| Compound | Space group | Theory | Result |
|---|---|---|---|
| hexagonal BaGa₁₂O₁₉ | P6₃mc | r2SCAN shifted to the HSE06 gap | n(E ⊥ c) at 589 nm 1.94; c-axis refractive index at 589 nm 1.92 |
| monoclinic C₁₂H₁₃ClN₂O₃ | P2₁ | r2SCAN+rVV10 | conduction-band density-of-states effective mass 14 m_e; effective density of states for electrons at T = 300 K 1.3e+21 per cm³; energy separation between the two lowest conduction bands 0.00 eV; m_h* 13 m_e; valence band DOS mass 10 m_e; effective density of states in the valence band at 300 K 8.2e+20 per cm³ |
| orthorhombic Ni₂PtP | Cmcm | r2SCAN | bulk modulus B_0 231 GPa |
| orthorhombic HfCoIn | Cmcm | r2SCAN | V/N 18.3 Å³/atom |
| orthorhombic YSc₄S₅ | Immm | r2SCAN | Bader partial charge averaged over Y sites 1.73 e; Bader partial charge averaged over Sc sites 1.62 e; Bader partial charge averaged over S sites -1.64 e |
| tetragonal Bi₂CmO₄Cl | P4/mmm | r2SCAN | convex hull distance ΔE_hull 0.0 meV atom⁻¹; cohesive energy (E_coh) 4.74 eV atom⁻¹; density 9.13 g/cm3; net magnetic moment 0.00 μB per formula unit; E_form (SOC) -1.998 eV atom⁻¹ |
| rhombohedral Y₈GeP₃S₄ | R3̄m | r2SCAN | ε_1 at 633 nm 3.7; dielectric loss factor ε″ at 633 nm wavelength 4.7 |
| La2Ni | C2/m | r2SCAN | bulk modulus 31.5 GPa |
| orthorhombic CuSnSbS₄ | Imma | r2SCAN | resistivity × MFP, worst axis 88.1 ×10⁻¹⁶ Ω m² |
| monoclinic C₁₂H₁₅NO₅S | P2₁ | r2SCAN+rVV10 | b-axis hole mass m_h,b 3.4 m_e; m_h* (∥ a) 13 m_e |
| monoclinic Ca₆PN₂Br₃ | C2/m | r2SCAN | electric field gradient V_zz at P 1.21 ×10²¹ V/m²; η_Q(P) 0.03; electric field gradient V_zz at N 1.02 ×10²¹ V/m²; η_Q(N) 0.03; unsigned quadrupole coupling constant (QCC) of N 0.505 MHz; highest N NQR frequency 0.382 MHz |
| PtCuZn2 | P4/mmm | r2SCAN | width of the hyperbolic frequency range 0.00 eV; interband ε_2 averaged over 800–2500 nm 24 |